{"compound": "tetragonal In2Zn2Ba", "space_group": "P4/nmm, no. 129", "method": "r²SCAN", "absorption of a small sphere in water (400 to 700 nm) [μm²/μm³]": 16, "absorption of a small sphere in water (700 to 1350 nm) [μm²/μm³]": 6.8}
{"compound": "tetragonal Al4Ga3AuLa2", "space_group": "P-4m2, no. 115", "method": "r²SCAN", "absorption of a small sphere in water (400 to 700 nm) [μm²/μm³]": 12, "absorption of a small sphere in water (700 to 1350 nm) [μm²/μm³]": 3.8}
{"compound": "hexagonal CuYGe", "space_group": "P63/mmc, no. 194", "method": "r²SCAN", "absorption of a small sphere in water (400 to 700 nm) [μm²/μm³]": 20, "absorption of a small sphere in water (700 to 1350 nm) [μm²/μm³]": 3.9}
{"compound": "tetragonal Al3ZnPt4Ca2", "space_group": "P-4m2, no. 115", "method": "r²SCAN", "absorption of a small sphere in water (400 to 700 nm) [μm²/μm³]": 26, "absorption of a small sphere in water (700 to 1350 nm) [μm²/μm³]": 4.1}